Simulation summary

[DFT (PBEsol)] NaSbSeTe, 2D sheet: ionization potential = 4.74 eV
[DFT (PBEsol)] BiSnSbS4, 2D sheet (remark: doubtful): ionization potential = 5.78 eV
[HSE06@PBE] ordered InSe0.75S0.25, 2D sheet, +0.8% biaxial strain in its plane (remark: doubtful): ionization potential = 6.37 eV
[MS2] ordered MoSe1.5S0.5, 2D sheet (remark: doubtful): ionization potential = 5.79 eV
[hybrid DFT (HSE06)] GeBi2Te4, 2D sheet, +3% biaxial strain in its plane (remark: doubtful): ionization potential = 5.76 eV
[HSE06@PBE] W2S3Se, sheet, +3% uniaxial strain along a shortest lattice vector (remark: doubtful): ionization potential = 5.56 eV
[DFT (PBEsol)] SnSSe, 2D sheet, -2% biaxial strain in its plane (remark: doubtful): ionization potential = 6.03 eV
[DFT (PBEsol)] Hf4P2Se3SCl2, sheet (remark: doubtful): ionization potential = 5.32 eV
[DFT (PBE)] MoS2, 2D sheet, +1.2% biaxial strain in its plane: ionization potential = 5.84 eV
[DFT (PBEsol)] HfNBr, 2D sheet: ionization potential = 6.07 eV
[hybrid DFT (HSE06)] ordered W0.5Mo0.5Te2, 2D sheet: ionization potential = 5.09 eV
[DFT (PBE)] ordered GaTe0.5Se0.25S0.25, 2D sheet, -2% uniaxial strain along a shortest lattice vector (remark: doubtful): ionization potential = 5.32 eV
[DFT (LDA)] Mo3WS8, sheet: ionization potential = 6.12 eV
[MS2] BiSbSe3, 2D sheet: ionization potential = 5.74 eV
[DFT (LDA)] Bi2Te2Se, 2D sheet: ionization potential = 5.56 eV
[DFT (PBEsol)] VReS4, 2D sheet: ionization potential = 5.70 eV